Computed values

Calculations on Hf<sub>W</sub> in WMoGe<sub>2</sub>Si<sub>2</sub> in Amm2, orthorhombic (16.7% Hf-doped) with DFT-r2SCAN yield a cell length a of 4.634 Å, a b-axis lattice constant of 4.639 Å, a c-axis lattice parameter of 8.044 Å, a mean dopant–neighbour distance over the 10 closest atoms of 2.710 Å and a lattice volume change on a per-atom basis of 1.433 %.

With rev-vdW-DF2, we obtain for W substituting for Mo in 2H-MoTe2 in P63/mmc (under +2% of biaxial strain in the (0001) plane, 1 in 8) a cell length a of 3.604 Å, a c-axis lattice parameter of 13.91 Å, a mean dopant–neighbour distance over the 6 closest atoms of 2.747 Å and a lattice volume change on a per-atom basis of 0.045 %.

Calculations on O substituting for H in ε-ZrH2 in I4/mmm (1 in 32) with DFT-r2SCAN yield a cell length a of 3.497 Å, a c-axis lattice parameter of 4.553 Å, a mean dopant–neighbour distance over the 6 closest atoms of 2.180 Å and a lattice volume change on a per-atom basis of 1.329 %.

Calculations on BaSr<sub>2</sub>Ti<sub>3</sub>O<sub>9</sub> in P-3m1, trigonal with DFT-PBE yield a cell length a of 5.615 Å and a c-axis lattice parameter of 6.870 Å.